First-principles data

Within r2SCAN, PbCa (No. 123) is found to have a crystal density of 6.98 g/cm^3, a formation energy with respect to competing phases of -44 meV atom⁻¹, an energy of cohesion of 3.11 eV per atom and a density of states at the Fermi energy of 0.33 per eV per atom.
Within r2SCAN, OsSbAs (P21/c) is found to have a rigidity modulus of 111 GPa and a Young's modulus (Y) of 270 GPa.
ZrLaI6 (No. 10) was studied in r2SCAN+rVV10, where its net magnetic moment μ equals 0.00 Bohr magnetons per atom.
Within r2SCAN, La3Ni4Ge4 (Immm) is found to have a crystal density of 7.36 g/cm^3, a formation energy with respect to competing phases of -3 meV atom⁻¹, an energy of cohesion of 4.91 eV per atom and a density of states at the Fermi energy of 0.76 per eV per atom.